Computed values

Compound & Symmetry & System & Theory & Computed band gap [eV] \\
\hline
C4H16B5NO11 & P1 & -0.75% biaxial strain in the (001) plane & HSE12 & 7.7 \\
Mo$_{3}$Co$_{2}$NiSi$_{3}$ & No. 156 & uniaxial [1$\bar{1}$00] strain of -1% & HISS & 0.0 \\
Nb2Ta2S5Se3 & P3m1 & at 3 GPa & r²SCAN+rVV10 & 0.0 \\
W$_{7}$O$_{6}$F$_{30}$ & No. 148 & - & DD-r²SCANH & 6.4 \\
Ru$_{6}$CoSi$_{7}$ & No. 123 & - & BEEF-vdW & 0.0 \\
MgBe$_{2}$Zn$_{2}$S$_{5}$ & No. 160 & - & HSE & 3.9 \\
YHCl$_{2}$ & No. 194 & uniaxial [1$\bar{1}$00] strain of +1% & HSE06+D3(BJ) & 5.3 \\
Cu$_{4}$Zn$_{2}$SnGeSe$_{8}$ & No. 5 & - & TPSSh & 0.7 \\